Computed values

[DFT (PBEsol)] ordered Ni2Ge0.75Si0.25 (space group Imm2, orthorhombic), neutral nickel monovacancy (site 2 of 5), supercell of 36 atoms: average DOS within approximately ±0.4 eV of the Fermi level = 0.554 states/eV per atom
[DFT (r2SCAN)] Ca1 Cu4 In1 (space group F-43m, cubic), zirconium at the calcium position, substitution level 1/4: average DOS within approximately ±0.4 eV of the Fermi level = 0.339 states/eV per atom
[DFT (r2SCAN)] Fe3 Ni2 Pd2 (space group P-1, triclinic): average DOS within approximately ±0.4 eV of the Fermi level = 0.757 states/eV per atom, spin polarization around the Fermi energy = -65.72 %, maximum local spin moment = 3.149 Bohr magnetons
[DFT (LDA)] La3 S8 Y5 (space group R-3m, rhombohedral), neutral lanthanum monovacancy, supercell of 32 atoms: average DOS within approximately ±0.4 eV of the Fermi level = 0.448 states/eV per atom
[hybrid DFT (HSE06)] Ir1 Mg1 P1 (space group P-62m, hexagonal): average DOS within approximately ±0.4 eV of the Fermi level = 0.151 states/eV per atom
[r2SCAN+SOC] C7 Hf4 Nb2 Ti1 (space group Imm2, orthorhombic), neutral carbon monovacancy (site 6 of 7), supercell of 28 atoms: average DOS within approximately ±0.4 eV of the Fermi level = 0.227 states/eV per atom
[r2SCAN+rVV10] Cu3 Ga2 Sc1 (space group P63/mmc, hexagonal): average DOS within approximately ±0.4 eV of the Fermi level = 0.346 states/eV per atom
[DFT (PBEsol)] As1 Hf1 Sb1 Zr1 (space group P63mc, hexagonal), neutral antimony monovacancy, supercell of 32 atoms: average DOS within approximately ±0.4 eV of the Fermi level = 0.394 states/eV per atom
[DFT (PBEsol)] Co2 Fe3 Ni5 (space group P3m1, trigonal), copper at the nickel position (site 5 of 5), dopant: Cu, 20%: average DOS within approximately ±0.4 eV of the Fermi level = 1.238 states/eV per atom, spin polarization around the Fermi energy = -33.68 %, total magnetic moment per cell = 12.56 Bohr magnetons, maximum local spin moment = 2.334 Bohr magnetons
[DFT (PBEsol)] Ca1 Cu6 Sb4 (space group P3, trigonal), neutral antimony monovacancy (7-fold site), supercell of 33 atoms: average DOS within approximately ±0.4 eV of the Fermi level = 0.327 states/eV per atom
[HISS] Mo1 N4 Ta2 W1 (space group P2/m, monoclinic), neutral tantalum monovacancy (site 2 of 2), supercell of 32 atoms: average DOS within approximately ±0.4 eV of the Fermi level = 0.246 states/eV per atom
[DFT (PBEsol)] ordered W0.75Mo0.25O2 (space group Cm, monoclinic), neutral tungsten monovacancy (site 1 of 3), supercell of 36 atoms: average DOS within approximately ±0.4 eV of the Fermi level = 0.309 states/eV per atom